DFT results

| compound | symmetry | case | method | result |
|---|---|---|---|---|
| tetragonal ordered Sn$_{0.5}$Ge$_{0.5}$O$_2$ | No. 82 | (112) surface plane | r2SCAN+rVV10 | specific surface energy 0.80 J/m2 |
| cubic NiZnSb | No. 216 | - | PBEsol | modulus of rigidity 42 GPa; Young's modulus 113 GPa |